Simulation summary

Task: estimate the HSE06 ΔSCF on r2SCAN+rVV10 geometries result for a surface Hf atom (bonded to 6 O, and to N of the adsorbate; 1.1 Å below the adsorbate-free surface's top heavy atom) beside intact adsorbed HNMe2 on bare monoclinic HfO2(-111) (coverage 0.76 per nm²) (remark: its lab check passed, but had no case like this; its calibration, in a metal, may not carry over; less sure for a transition metal in a compound).
Answer: core-level Hf 4f7/2 binding energy (from the vacuum level of the adsorbate-free surface, calibrated to one measured line) 21.73 eV

Task: estimate the r2SCAN ΔSCF on r2SCAN+rVV10 geometries result for a Hf atom (in Cl3Hf; bonded to 3 Cl, and to 3 O of the surface) of reacted HfCl4 (split into Cl3Hf (on Ga and O) and Cl (on Ga)) on bare (010) β-Ga2O3 (coverage 0.73 × 10¹⁴ cm⁻²) (remark: its lab check passed, but had no case like this; the surface is metastable, as it has a lower form; its calibration, in a metal, may not carry over; other products may be lower; less sure for a transition metal in a compound).
Answer: core-level Hf 4f7/2 binding energy (from the vacuum level of the adsorbate-free surface, calibrated to one measured line) 22.27 eV